Calculated properties

HfMoS4, sheet, on the lattice of TiMoS4; DFT-LDA; work function: 6.2 eV
TaWS₄, free-standing 2D crystal, uniaxial Δa/a0 = +4.5% at fixed transverse dimensions, with a the shortest lattice vector; DFT (PBE); work function: 5.9 eV
SnCuO₂, free-standing 2D crystal, uniaxially strained in-plane by +4.5%, normal to a shortest lattice vector, remaining dimensions unchanged; DFT (PBEsol); work function: 5.3 eV
VPt₂S₆, free-standing 2D crystal; DFT (PBE); work function: 5.7 eV
ZrSeTe, free-standing 2D crystal, uniaxially strained in-plane by +1%, normal to a shortest lattice vector; WC (remark: doubtful); work function: 4.9 eV
TiSnSSe₃, free-standing 2D crystal, uniaxially strained by -2% along a shortest lattice vector; DFT-LDA (remark: doubtful); work function: 5.7 eV
HfSTe, free-standing 2D crystal; DFT (PBE) (remark: doubtful); work function: 4.7 eV
MgGeSe₃, free-standing 2D crystal; DFT-LDA (remark: doubtful); work function: 6.6 eV
VWS₂Se₂, free-standing 2D crystal; MS2 (remark: doubtful); work function: 5.4 eV
SrHfTe₆, free-standing 2D crystal, biaxial in-plane strain ε = +2%; revPBE (remark: doubtful); work function: 5.1 eV
ReSSe, free-standing 2D crystal; DFT (PBEsol); work function: 4.3 eV
ZrSnSe4, sheet, on the lattice of ZrSnS4; r2SCAN meta-GGA; work function: 5.8 eV